We ran hybrid DFT (HSE06) on trigonal Ge2O3(TeO3) (P31m, #157) and found that its HSE06 conduction-band complexity factor is 2.6, its smallest principal electron effective mass (HSE06) is 0.65 mₑ, its HSE06 electron effective mass along the heaviest direction is 1.01 mₑ, its HSE06 minimum direct CB1–CB2 splitting near the CBM is 0.48 eV, its assured electron Fermi-surface complexity factor Nv*K* at the HSE06 level is 1.1 and its assured m*_DOS,e (HSE06) is 0.68 mₑ.

We ran hybrid DFT (HSE06) on tetragonal ordered Mg0.75Zn0.25O (I4/mmm, #139) and found that its HSE06 conduction-band complexity factor is 1, its smallest principal electron effective mass (HSE06) is 0.33 mₑ, its HSE06 electron effective mass along the heaviest direction is 0.35 mₑ, its assured electron Fermi-surface complexity factor Nv*K* at the HSE06 level is 1, its assured m*_DOS,e (HSE06) is 0.33 mₑ and its smallest vertical energy difference, up to 5 eV, between the electron band and the next band near the conduction band edge in HSE06 is 4.69 eV.